First-principles data

Q: What does r2SCAN ΔSCF on r2SCAN+rVV10 geometries give for a surface Cu atom (bonded to 9 Cu, and to Ta of the adsorbate; 0.1 Å below the adsorbate-free surface's top heavy atom) beside the adsorbed product of the step TaCl5 → TaCl4* + Cl* on clean Cu(111) surface (surface concentration Γ = 1.14 nm⁻²) (remark: its lab check passed, but had no case like this; the product may have lower forms)?
A: The core-level Cu 2p3/2 binding energy (from the Fermi level, calibrated to one measured line) is 933.22 eV, the core-level Cu 2p3/2 binding-energy shift (relative to the substrate's own line) is 0.42 eV, the initial-state part of the Cu 2p3/2 shift (relative to the substrate's own line) is 0.85 eV and the final-state (screening) part of the Cu 2p3/2 shift (relative to the substrate's own line) is -0.43 eV.

Task: estimate the r2SCAN ΔSCF on r2SCAN+rVV10 geometries result for an O atom (bonded to C and Si; one of 2 alike) of intact adsorbed SiPh(OMe)3 on dried amorphous SiO2, with strained, exposed Si and 1.4 free OH per nm² (coverage 0.69 per nm²) (remark: its lab check passed, but had no case like this; one small patch, and a learned potential made the glass; the surface is metastable, as it has a lower form; at best metastable, as a reacted form is lower).
Answer: core-level O 1s binding energy (from the vacuum level of the adsorbate-free surface, calibrated to one measured line) 538.81 eV, core-level O 1s binding-energy shift (relative to the substrate's own line) 0.65 eV, initial-state part of the O 1s shift (relative to the substrate's own line) 0.56 eV and final-state (screening) part of the O 1s shift (relative to the substrate's own line) 0.09 eV

Task: estimate the r2SCAN+rVV10//rev-vdW-DF2 result for cod/Rh(100) (1.16 nm² cell, cod: 1,5-cyclooctadiene) (remark: not checked against measurements; lies above a mixture of thinner and denser layers in rev-vdW-DF2).
Answer: mean adsorption energy per adsorbate (negative if bound) (2.6 per nm²) -2.25 eV

Q: What does HSE06 ΔSCF on r2SCAN geometries give for an In atom (neighbours O at 2.13, 2.19, 2.20, 2.23 and 2.26 Å; H at 1.95 Å; nearest metal Zn at 3.07 Å; 1.95 Å from the defect) at an O vacancy holding one H (charge -1; as H on metal; the missing O was bonded to 3 In; nearest metals In at 2.1 Å, In at 2.2 Å, In at 2.3 Å, Zn at 3.1 Å and Zn at 3.2 Å) in amorphous In-Zn-O with In:Zn = 1:1 (remark: not checked against measurements; a learned potential made the glass; it may ionize in a larger cell; metals trap two of the electrons, and in HSE06 such forms are almost never as stable as charge +1; without the cell's charged background, about 0.2 eV higher per unit of positive charge)?
A: The core-level In 3d binding-energy shift (relative to its element's mean in the defect-free film) is -0.10 eV.